Computed values

Q: What does r2SCAN+rVV10 with HSE06 band edges give for ScPt(111)/AlInN₂(100) [wurtzite (11-20)], lattice match 2 (remark: this method failed a lab check: a barrier's change between two metals on one substrate)?
A: The Ec − EF at the interface is 0.739 eV and the EF − Ev at the interface is 1.78 eV.

Q: What does r2SCAN+rVV10 with HSE06 band edges give for P-3m1 TiSe2(0001) on C2/c YNbO4(010) (remark: this method failed a lab check: a barrier's change between two metals on one substrate)?
A: The Ec − EF at the interface is 2.27 eV and the EF − Ev at the interface is 2.91 eV.

Q: What does r2SCAN+rVV10 with HSE06 band edges give for BaNb₄O₆(001)/copper gallium oxide (01-12) (remark: this method failed a lab check: a barrier's change between two metals on one substrate)?
A: The Ec − EF at the interface is 0.679 eV and the EF − Ev at the interface is 1.76 eV.

Q: What does r2SCAN+rVV10 with HSE06 band edges give for P21/c Co2Al9(001) on P4/nmm PrSF(001) (remark: this method failed a lab check: a barrier's change between two metals on one substrate; 4f levels left out)?
A: The Ec − EF at the interface is -0.273 eV and the EF − Ev at the interface is 2.35 eV.